Crystal & Symmetry & Method & Enthalpy of formation [eV per atom] \\
\hline
cesium zinc phosphide CsZnP & P6_3/mmc, No. 194 & r²SCAN & -0.54 \\
Y-Mn-Co compound Y2MnCo2 & Cmce, No. 64 & r²SCAN & -0.06 \\
RbErTe4 & P4/nbm & r²SCAN & -1.08 \\
hafnium lead carbide Hf4PbC3 & P6_3/mmc, No. 194 & r2SCAN+rVV10 & -0.96 \\
Ca3Mn2Ir2O12 & P1 & r²SCAN & -1.96 \\
Hf6CO & P-31c, No. 163 & r²SCAN & -1.01 \\
platinum cadmium antimonide Pt2CdSb & Pbcm, No. 57 & r2SCAN+rVV10 & -0.41 \\
BiScTe3 & P2/m & rev-vdW-DF2 & -0.69 \\